Calculated properties

Within HSE06, the P$_{\mathrm{Si}}$–H$_{\mathrm{i}}$ center in α-quartz silicon(IV) oxide (N↑ − N↓ equivalent to 1 μB at q = -1 and 0 μB at q = -2, higher-lying local minimum at q = -2) (remark: one charge is never the lowest (negative U); a lower electronic state was found; the pair isn't bound at some charges; one vibration describes it poorly; such values missed their lab check) is found to have a Huang–Rhys S of the final charge state -1 after a vertical transition at the geometry of charge state -2 of 61, a ħω_eff, charge state q = -1, along the -1/-2 configuration coordinate of 37 meV, a Huang–Rhys S of the final charge state -2 after a vertical transition at the geometry of charge state -1 of 85, a ħω_eff, charge state q = -2, along the -1/-2 configuration coordinate of 22 meV and a PL band width W(0 K) for hole capture by the -2 state of 0.61 eV.